First-principles data

[GGA-PBE] cadmoselite (CdSe), biaxial ε∥ = -3%, (0001) plane: calculated minimum direct band gap = 0.568 eV [experiment: unstrained CdSe (hexagonal, P63mc): band gap 1.74 eV]
[HSE06@PBE] rocksalt SrSe: calculated minimum direct band gap = 3.724 eV [experiment: smallest direct gap 4.47 eV (NaCl type, single crystal, 2 K, direct gap at X point)]
[GW (G₀W₀@PBE)] trigonal AlSrSiH in P3m1, biaxial ε∥ = -2.25%, (0001) plane: calculated minimum direct band gap = 1.814 eV
[GW (G₀W₀@PBEsol)] B3 AlAs, uniaxial [110] strain of -3.6%: calculated minimum direct band gap = 2.719 eV [experiment: unstrained AlAs (zincblende, F-43m): smallest direct gap 3.03 eV (300 K, excitonic gap, high impurity content, photoluminescence)]